Computed values

1. amorphous HfO2 with 6.7 OH per nm², reaction imidazole* → imidazole at a full inhibitor layer of imidazole (bound by imidazole + OH* → C3H3N2* + H2O; 3.3 per nm²), 1.19 nm² cell: transition-state theory on optB88-vdW//r²SCAN+rVV10 (remark: r2SCAN+rVV10 missed its lab check on layers' densities and losses; no saddle was found; one patch of a glass that a learned potential made; the loss may only thin the layer; with estimated vibrations) common logarithm of the net per-site reaction rate in s⁻¹ at 150 °C, competition from other reactions ignored -4.4, common logarithm of the net per-site reaction rate in s⁻¹ at 250 °C, competition from other reactions ignored -0.1, common logarithm of the net per-site reaction rate in s⁻¹ at 350 °C, competition from other reactions ignored 2.7, common logarithm of the net per-site reaction rate in s⁻¹ at 450 °C, competition from other reactions ignored 4.8